## PtBi2 (space group P-3m1)
r2SCAN results
ρ: 12.32 g/cm^3
energy relative to competing phases: 54 meV atom⁻¹
crystal binding energy relative to isolated atoms: 3.64 eV/atom
DOS at E<sub>F</sub>: 0.58 per eV per atom
measured: PtBi2 (pyrite, Pa-3): density 13.526 g/cm³ (298 K)

## copper zinc aluminum telluride CuZn<sub>2</sub>AlTe<sub>4</sub> (space group Pnma), Sb<sub>Te</sub>
r2SCAN+rVV10, against HSE06's band edges results
acceptor level above the VBM: 0.38 eV
deepest defect energy level (above the VBM or below the CBM, whichever is closer): 0.38 eV
defect capture barrier E<sub>b</sub> (classical): 4.86 eV

## protactinium iridium boride PaIr<sub>3</sub>B<sub>2</sub> (space group P6/mmm)
LDA results
net spin moment: 0.00 μB/atom

## CsBaPt<sub>4</sub> intermetallic (space group F-43m), (111) face
PBE results
surface energy γ: 0.56 J/m²